{"formula": "zinc-blende gallium arsenide", "sg": "F-43m", "case": "Ta_Ga, charge 0, spin 1, about Td symmetry, nucleus: As with 3 Ga at 2.46 Å and 1 Ta at 2.52 Å, 2.52 Å from the atom with the most spin, mean of 4 alike", "xc": "PBEsol on HSE06 geometries", "remark": "the isotropic part lacks core polarization; in a test radical the isotropic part was over 25% off the all-electron value", "isotropic hyperfine coupling to arsenic-75 [MHz]": -35.1, "b(⁷⁵As) (anisotropic hf term, A∥ = a + 2b) [MHz]": -2.31}